{"compound": "SrCF", "space_group": "C2/m, no. 12", "system": "(001) in-plane biaxial strain of -1.5%", "method": "DFT (PBEsol)", "V/N [Å³ per atom]": 17}
{"compound": "ScHSSe", "space_group": "Cmc21", "system": "+1% biaxial strain in the (010) plane", "method": "rev-vdW-DF2", "effective mass of electrons [mₑ]": 0.92}
{"compound": "Ba4AsTe2Br", "space_group": "I4/mmm", "system": "on the lattice of Ba4SbTe2Br", "method": "HSE06 hybrid DFT", "second-order elastic constant C33 [GPa]": 45.60, "second-order elastic constant C44 [GPa]": 12.07, "ν_VRH": 0.234, "aggregate compressional wave velocity V_P [km s⁻¹]": 3.096, "aggregate shear-wave velocity V_S [km s⁻¹]": 1.825, "Debye temperature from elastic constants [K]": 171.8}
{"compound": "MgCdPt3Si", "space_group": "R3m, no. 160", "method": "optB86b-vdW", "theoretical bandgap [eV]": 0.0}
{"compound": "TiMnO3", "space_group": "R3c, no. 161", "method": "TPSS", "remark": "not the ground state", "net magnetization [μB/atom]": 1.0}
{"compound": "ordered Mg0.6Hg0.4S0.6Te0.4", "space_group": "I-4m2, no. 119", "method": "r2SCAN meta-GGA", "heat of formation [eV per atom]": -0.9}
{"compound": "Mg3Y3Au2Cu", "space_group": "P-62m, no. 189", "system": "(11-20) in-plane biaxial strain of +2.4%", "method": "PET-OMat-S (machine-learned potential)", "strain energy per atom [meV per atom]": 5.556, "average in-plane normal stress (+ tensile, − compressive) [GPa]": 1.632}
{"compound": "W2MoSe6", "space_group": "P-6m2, no. 187", "system": "(0001) in-plane biaxial strain of +1.5%", "method": "DFT-LDA", "reciprocal of the direction-averaged inverse hole effective mass [mₑ]": 0.919}